Calculated properties

- tetragonal Bi1 O1 Sc2 in P4/nmm: r²SCAN+rVV10 rigidity modulus 40 GPa, modulus of elasticity 106 GPa